Calculated properties

Calculations on PdK2Se2 (C2/m) with r2SCAN+rVV10 yield a formation energy per atom of -1.01 eV per atom.

With DFT-r2SCAN, we obtain for TiHfSr3BaO8 (Amm2) a formation energy per atom of -3.38 eV per atom.

With DFT-r2SCAN, we obtain for AgNb (Cmme) a formation energy per atom of 0.09 eV per atom.

Calculations on TlLa2 (Pnma) with DFT-r2SCAN yield a formation energy per atom of -0.42 eV per atom.

With DFT-r2SCAN, we obtain for Hf4Nb2Pt6In4SnSb (C2) a formation energy per atom of -0.84 eV per atom.

Calculations on V7BiSr12O32 (P1) with DFT-r2SCAN yield a formation energy per atom of -2.97 eV per atom.

Calculations on GeV2O6H2 (Pnma) with DFT-r2SCAN yield a formation energy per atom of -1.99 eV per atom.

Calculations on Mg14CuBS16 (I-42m) with r2SCANh yield a formation energy per atom of -1.47 eV per atom.

With r2SCAN+rVV10, we obtain for SnAlLa5BaO2 (P4/mmm) a formation energy per atom of -1.56 eV per atom.

With DFT-r2SCAN, we obtain for Hf24Si7PoO64 (C2) a formation energy per atom of -3.51 eV per atom.

Calculations on Mg2Al2O5 (Pmma) with DFT-HSE06 yield a formation energy per atom of -3.00 eV per atom.

Calculations on Sn5Cu6Y3 (Immm) with DFT-r2SCAN yield a formation energy per atom of -0.43 eV per atom.

With DFT-r2SCAN, we obtain for SnCa14Ge17O48 (P1) a formation energy per atom of -2.39 eV per atom.

Calculations on Al2Eu3Si3O12 (Ia-3d) with DFT-r2SCAN yield a formation energy per atom of -3.18 eV per atom.

With DFT-r2SCAN, we obtain for SnCa3Se4 (P2/c) a formation energy per atom of -1.82 eV per atom.

With DFT-r2SCAN, we obtain for Na2PoO4 (Pbcn) a formation energy per atom of -1.26 eV per atom.

Calculations on ZnSi2CN2 (P6_3mc) with r2SCAN+rVV10 yield a formation energy per atom of -0.76 eV per atom.

Calculations on hcp Cd (P63/mmc) (no spin) with r2SCAN+rVV10 yield a formation energy per atom of 0.00 eV per atom. When Cd (α) is measured, the formation enthalpy is -0.14 kcal/mol (298 K, relative to γ-Cd).

Calculations on NaCu31O48 (R3) with r2SCAN+U yield a formation energy per atom of -0.47 eV per atom.

Calculations on SnSr3O (P6_3/mmc) with DFT-r2SCAN yield a formation energy per atom of -1.68 eV per atom.

Calculations on BiNa2KO4 (P2/c) with r2SCAN+rVV10 yield a formation energy per atom of -1.52 eV per atom.

With LAK, we obtain for Zn7Mg8BaSi16P32 (P-4) a formation energy per atom of -0.47 eV per atom.

Calculations on Na2BaCuGaSi3 (Pmn21) with DFT-r2SCAN yield a formation energy per atom of -0.20 eV per atom.

With DFT-r2SCAN, we obtain for Ga6Au2AgLi3O12 (P-31m) a formation energy per atom of -1.78 eV per atom.

With r2SCAN+rVV10, we obtain for InHf8Si8Sb4Te4 (Cmmm) a formation energy per atom of -0.64 eV per atom.

Calculations on ThTl2Te3 (P6_3/mcm) with r2SCAN+rVV10 yield a formation energy per atom of -0.92 eV per atom.

With DFT-r2SCAN, we obtain for AlCuPt4 (P2/m) a formation energy per atom of -0.48 eV per atom.

With DFT-r2SCAN, we obtain for Cu2LaSr3O8 (Amm2) a formation energy per atom of -2.27 eV per atom.

Calculations on NaCd3O4 (Cmmm) with DFT-r2SCAN yield a formation energy per atom of -1.20 eV per atom.

With r2SCAN+rVV10, we obtain for ZrSc5N4 (P-3m1) a formation energy per atom of -1.79 eV per atom.

With DFT-r2SCAN, we obtain for Be13Ba (P4/mbm) a formation energy per atom of 0.15 eV per atom.

With DFT-r2SCAN, we obtain for CaBPO5 (P3121) a formation energy per atom of -2.87 eV per atom.